Calculated properties

| crystal | symmetry | system | theory | remark | initial-state In 3d core-level shift (CLS) in binding energy vs. pristine bulk, mean over 2 atoms 2.6 Å from the defect centre [eV] | ΔE_B(Zn 2p) w.r.t. perfect bulk (initial-state approx., 1 atom, 3.0 Å from defect center) [eV] | ΔE_B(Zn 2p) w.r.t. perfect bulk (initial-state approx., 1 atom, 3.1 Å from defect center) [eV] | ΔE_B(Ga 2p) w.r.t. perfect bulk (initial-state approx., 1 atom, 3.9 Å from defect center) [eV] |
|---|---|---|---|---|---|---|---|---|
| indium gallium zinc oxide | P2/m, No. 10 | O-W pair (Oᵢ–W_In), Ga and Zn ordered in rows, charge +1, on the In site with 6 O at 2.17 to 2.23 Å | DFT (r2SCAN) | such values missed their lab check, which had only other elements | 0.77 | 0.37 | 0.38 | 0.18 |